Calculated properties

When ordered Ta0.25Nb0.75N (#187) ((10-10) biaxial strain, ε = +1%) is calculated with rSCAN, the density of states within about 0.2 eV of the Fermi level is 0.172 states/eV per atom.

We ran WC on BiFeO3 (R3c) (+1.5% biaxial strain in the (0001) plane) (remark: not the ground state) and found that its density of states within about 0.2 eV of the Fermi level is 0.551 states/eV per atom, its spin polarisation near the Fermi level is -49.36 % and its largest spin moment on one atom is 3.026 μB. When unstrained BiFeO3 (R3c) is measured, the ordered moment is 3.75 μB (for Fe).